formula & space group & functional & remark & result \\
\hline
Cu3P11 & Cm & r2SCAN & signs depend on the cell's orientation & e31 -0.07 C/m²; e32 0.02 C/m²; e33 0.26 C/m²; e35 -0.01 C/m² \\
BaAg2HfS4 & I222, #23 & r2SCAN+rVV10 and r2SCAN & signs depend on the cell's orientation & e14 0.12 C/m²; e25 0.24 C/m²; e36 0.12 C/m² \\
MgTiSiO5 & Cc & r2SCAN & signs depend on the cell's orientation & e31 -1.24 C/m²; e32 -1.02 C/m²; e33 -7.54 C/m²; e35 2.63 C/m² \\
Ba3SrMo4O16 & P1, #1 & r2SCAN & signs depend on the cell's orientation & e21 0.03 C/m²; e22 -0.04 C/m²; e23 0.01 C/m²; e24 0.03 C/m²; e25 -0.01 C/m²; e26 0.02 C/m² \\
NSe2 & P1, #1 & r2SCAN+rVV10 and r2SCAN & signs depend on the cell's orientation & e31 -0.01 C/m²; e32 0.01 C/m²; e33 -0.01 C/m²; e34 -0.02 C/m²; e35 0.00 C/m²; e36 0.00 C/m² \\
AgScV2O7 & C2, #5 & r2SCAN & signs depend on the cell's orientation & e14 -0.32 C/m²; e16 0.27 C/m²; e21 0.18 C/m²; e22 -0.24 C/m²; e23 0.11 C/m²; e25 0.03 C/m² \\
SnV4O12 & C2 & r2SCAN & signs depend on the cell's orientation & e14 -0.07 C/m²; e16 0.07 C/m²; e21 -0.22 C/m²; e22 0.35 C/m²; e23 0.19 C/m²; e25 -0.01 C/m² \\
Bi2O2(SO3) & P1 & r2SCAN & signs depend on the cell's orientation & e11 -1.89 C/m²; e12 -0.67 C/m²; e13 -0.52 C/m²; e14 -0.13 C/m²; e15 0.39 C/m²; e16 1.58 C/m² \\
CIPS (CuInP2S6) & - & r2SCAN+rVV10 and r2SCAN & signs depend on the cell's orientation & e31 -0.02 C/m²; e32 -0.03 C/m²; e33 0.32 C/m²; e35 0.05 C/m² \\
KZnAs & P-6m2, #187 & r2SCAN+rVV10 and r2SCAN & signs depend on the cell's orientation & e22 -0.12 C/m² \\
Zn2SnSiN4 & Pmn21, #31 & r2SCAN & signs depend on the cell's orientation & e15 -0.36 C/m²; e24 -0.39 C/m²; e31 -0.54 C/m²; e32 -0.51 C/m²; e33 0.88 C/m² \\
BaZn(BO3)F & P-6, #174 & r2SCAN & signs depend on the cell's orientation & e11 0.25 C/m²; e22 -0.02 C/m² \\
InSbSe & Pm, #6 & r2SCAN+rVV10 and r2SCAN & signs depend on the cell's orientation & e11 -0.01 C/m²; e12 -0.01 C/m²; e13 -0.02 C/m²; e15 -0.03 C/m²; e24 -0.07 C/m²; e26 0.01 C/m² \\
Sr2(NO3)(OH)3 & P-62m, #189 & r2SCAN & signs depend on the cell's orientation & e11 -0.24 C/m² \\
Be2TeSe & I-42d, #122 & r2SCAN & signs depend on the cell's orientation & e14 0.27 C/m²; e36 0.26 C/m² \\
Na10Be4Si4O17 & P-43m, #215 & r2SCAN & signs depend on the cell's orientation & e14 0.27 C/m² \\
gamma-MnP4 & - & r2SCAN & signs depend on the cell's orientation & e31 -0.12 C/m²; e32 -0.07 C/m²; e33 0.03 C/m²; e35 -0.08 C/m² \\
Sr2V3O9 & Cc, #9 & r2SCAN+U and HSE06 & signs depend on the cell's orientation & e31 -0.16 C/m²; e32 -0.16 C/m²; e33 -0.44 C/m²; e35 -0.26 C/m² \\
GeSiON2 & P21, #4 & r2SCAN & signs depend on the cell's orientation & e34 -0.15 C/m²; e36 0.05 C/m² \\
Ti2FePtSb2 & I-42d, #122 & r2SCAN & signs depend on the cell's orientation & e14 1.36 C/m²; e36 1.92 C/m² \\
Sr2ScInS5 & Cmc21, #36 & r2SCAN & signs depend on the cell's orientation & e15 0.24 C/m²; e24 0.22 C/m²; e31 0.22 C/m²; e32 0.41 C/m²; e33 0.69 C/m² \\
γ-TeO2 & - & r2SCAN & signs depend on the cell's orientation & e14 -0.15 C/m²; e25 0.53 C/m²; e36 0.02 C/m² \\
Zn4V2O9 & P21 & r2SCAN & signs depend on the cell's orientation & e34 0.19 C/m²; e36 -0.24 C/m² \\
Ba2MgP2 & Cmc21, #36 & r2SCAN+rVV10 and r2SCAN & signs depend on the cell's orientation & e15 -0.04 C/m²; e24 -0.37 C/m²; e31 0.03 C/m²; e32 -0.33 C/m²; e33 0.36 C/m² \\